Compound, Space group, Case, Theory, Remark, Result
MgCuSn, F-43m, -, AM05+SOC, -, electronic DOS in a window of about ±0.2 eV centered on the Fermi energy 0.341 states/eV per atom; Fermi velocity averaged over the Fermi surface 9.739 10⁵ m/s
YFe2Si2, Fmmm, -, DFT-HSE06, -, electronic DOS in a window of about ±0.4 eV centered on the Fermi energy 0.382 states/eV per atom; maximum zone-centre phonon frequency ω_max of the modelled cell 455.7 cm^-1
Al₃PAsSb, No. 21, on the lattice of Ga3PAsSb, DFT-r2SCAN, -, average distance from each atom to its closest neighbor 2.456 Å; mean distance between the aluminum site and the 4 closest atoms 2.493 Å
Bi₄P₂S₃, No. 164, -, DFT (LDA), -, B_0 55 GPa
tetragonal antiperovskite Li₂HOCl, -, -, HSE06+D3(BJ), -, E_f -1.83 eV per atom
Pt₂Al, No. 139, -, MACE-MPA-0 (machine-learned potential), without LO-TO splitting, highest phonon wavenumber at q = 0 (without LO–TO splitting) 276 cm^-1
Na2TlPO4, I-42m, -, optB86b-vdW, -, calculated E_g^dir 3.514 eV
Sn₄Pb₂SiC, No. 82, -, MS2, doubtful: it includes the strain energy of another functional's geometry, mixing energy relative to Sn₂PbSi and Sn₂PbC in the I-42d structure 2.728 meV per atom
MgCu₄In, No. 216, -, DFT-r2SCAN, -, E_f -0.12 eV per atom
Fe₃CoPt₂, No. 123, -, HISS, doubtful: it relaxed to a cell whose proportions differ from the given one's by over 8%, calculated VBM–CBM gap 0.00 eV
MgNiO₂, No. 123, -, OFR2, -, electronic DOS in a window of about ±0.4 eV centered on the Fermi energy 0.118 states/eV per atom; spin polarisation of the electronic states near the Fermi level 5.08 %; maximum spin magnetic moment on a single atom 1.632 μ_B
LuSb2O4Cl, P4/mmm, -, MACE-MPA-0 (machine-learned potential), -, B_0 84 GPa
Cu2ZnSnSeTe3, Cm, "+3% biaxial strain in the (001) plane, other dimensions held", HSEsol, doubtful, calculated VBM–CBM gap 0.44 eV
ordered Cd₀.₇₅Hg₀.₂₅SbAs, No. 160, -, HISS, -, calculated VBM–CBM gap 0.00 eV
Sc₃NiIn₂, No. 123, -, PET-OMat-S (machine-learned potential), without LO-TO splitting, highest phonon wavenumber at q = 0 (without LO–TO splitting) 255 cm^-1
Li₂WOF₅, No. 8, -, DFT-PBEsol, -, cell volume per atom 10.7 A^3/atom